DFT results

Within MACE-MPA-0 (machine-learned potential), Fe2Pt5Ni3 (C2/m) is found to have a lowest optical-branch frequency at the BZ center (negative for an imaginary mode) of 67.44 cm^-1.
Within PBEsol, NaPtO6I (P312) is found to have a lowest optical-branch frequency at the BZ center (negative for an imaginary mode) of 156.3 cm^-1, a mean high-frequency relative permittivity of 4.728, a directionally averaged long-wavelength refractive index of 2.174 and a birefringence Δn (ne − no) of -0.721.
W2CoPtNi2 (P4mm) was studied in PBEsol, where its lowest optical-branch frequency at the BZ center (negative for an imaginary mode) equals 80.39 cm^-1.
As measured, SiO2 (amorphous) has an electronic permittivity of 2.25 and a refractive index of 1.46 (infrared). As measured, SiO2 (quartz, P3121) has a size of the birefringence of 0.0088 (single crystal, at 1000 nm). SiO2 (I4_1/amd) (anatase polymorph as input) was studied in r2SCAN, where its lowest optical-branch frequency at the BZ center (negative for an imaginary mode) equals 354.7 cm^-1, its mean high-frequency relative permittivity equals 3.073, its directionally averaged long-wavelength refractive index equals 1.753 and its birefringence Δn (ne − no) equals 0.017.